First-principles data

CaAuN [P42/mmc]
functional: DFT-HSE06
band gap by HSE06: 0.49 eV